Simulation summary

rev-vdW-DF2 run on CuGeO5Sc2 [P3m1] finished: R(589 nm) = 16.83 %, refractive index at a wavelength of 589 nm = 2.365, extinction coefficient k at 589 nm = 0.229, refractive index at a wavelength of 193 nm = 2.287, extinction coefficient k at 193 nm = 1.688
PET-OMat-S (machine-learned potential) run on BaMn2Sn2 [I4/mmm] finished: atomic volume = 26.5 Å³/atom
HSE06+D3(BJ) run on CH7Ga3O [P-1] finished: calculated minimum direct band gap = 3.753 eV
optPBE-vdW run on ordered TiS0.5Se1.25Te0.25 [P3m1] finished: R(589 nm) = 31.64 %, refractive index at a wavelength of 589 nm = 2.508, extinction coefficient k at 589 nm = 1.539, refractive index at a wavelength of 193 nm = 1.039, extinction coefficient k at 193 nm = 1.131
MACE-MPA-0 (machine-learned potential) run on Al2C3Hf2 [C2/m] finished: isotropic shear modulus μ (Hill approximation) = 113.5 GPa, VRH Young's modulus = 281.1 GPa, Poisson's ratio (Hill) = 0.238, speed of sound (longitudinal, polycrystalline) = 6.299 km s⁻¹, shear sound speed (polycrystalline) = 3.695 km s⁻¹, θD from the mean sound velocity = 522.0 K
DFT (r2SCAN) run on Lu3NZn [P4/mmm] finished: electronic DOS in a window of about ±0.2 eV centered on the Fermi energy = 0.798 states/eV per atom
DFT (LDA) run on ordered Sc0.25Al0.75N [R3m], biaxially strained by -0.75% in the (11-20) plane finished: calculated minimum direct band gap = 3.172 eV
DFT (r2SCAN) run on CrCu2Se4Si [Pmn21], biaxially strained by +3.6% in the (100) plane finished: longest center-to-vertex distance in the Si coordination polyhedron = 2.333 angstrom, (100) out-of-plane strain = -4.088 %
DFT-PBEsol run on Cu4P6N12O [I-43m] finished: electronic DOS in a window of about ±0.4 eV centered on the Fermi energy = 0.519 states/eV per atom, spin polarization near the Fermi level = -31.82 %, max. atomic spin moment ms = 0.512 μB
DFT-PBEsol run on ordered MnSe0.5Te0.5 [Cm] finished: magnetic moment per atom = 0.00 μB per atom
TM run on InPbSb [P63mc], biaxially strained by -1.5% in the (0001) plane finished: atomic volume = 29.7 Å³/atom
EAM (force field) run on Au3Pd7 [C2/m] finished: atomic volume = 15.4 Å³/atom
HSEsol run on Hf3S5Te [P3m1], biaxially strained by +1.2% in the (0001) plane finished: calculated bandgap energy = 0.00 eV
DFT (LDA) run on ordered PbSnS0.5Se1.5 [P4mm] finished: formation energy = -0.49 eV per atom
mBEEF run on Ge2HfO8Si [P-1], P-1 configuration, 50% heteroatomic pairs (remark: doubtful: it includes the strain energy of another functional's geometry) finished: formation energy = -2.50 eV per atom
MS1 run on ordered InGaS0.5Se2.5 [Cm] finished: calculated bandgap energy = 0.63 eV